Simulation summary

Within r2SCAN+D3(BJ), urea phase IV (CH4N2O) (pressurized to 0.5 GPa) is found to have a lowest ω_opt(Γ) (< 0 if imaginary) of 91.25 1/cm.

C6H16Cu2N2O12 (P-1) (at 1 GPa) was studied in r2SCAN+D3(BJ), where its lowest ω_opt(Γ) (< 0 if imaginary) equals 64.44 1/cm.

Na2S2Sr (P-3m1, no. 164) was studied in DFT (PBEsol), where its lowest ω_opt(Γ) (< 0 if imaginary) equals 123.6 1/cm, its average high-frequency dielectric constant equals 4.074, its direction-averaged n(0) equals 2.018 and its optical anisotropy Δn (ne − no) equals -0.034.

CoCu3Sc4 (P4/mmm, no. 123) was studied in MACE-MPA-0 (machine-learned potential), where its lowest ω_opt(Γ) (< 0 if imaginary) equals 65.89 1/cm.

Within DFT (PBEsol), Hf3Ni2Pd (P4/mmm, no. 123) is found to have a lowest ω_opt(Γ) (< 0 if imaginary) of 51.06 1/cm.

Within DFT (PBEsol), AlC2Fe6Sn (Fm-3m, no. 225) is found to have a lowest ω_opt(Γ) (< 0 if imaginary) of 106.9 1/cm.

BeHg3S4 (Amm2, no. 38) was studied in SOGGA11, where its lowest ω_opt(Γ) (< 0 if imaginary) equals 19.23 1/cm.

carbon dioxide (CO2) (P42/mnm, no. 136) (pressurized to 4 GPa) was studied in CHGNet 0.3.0+D3(BJ) (machine-learned potential) (remark: doubtful: it relaxed to a cell whose proportions differ from the given one's by over 8%), where its lowest ω_opt(Γ) (< 0 if imaginary) equals 116.2 1/cm.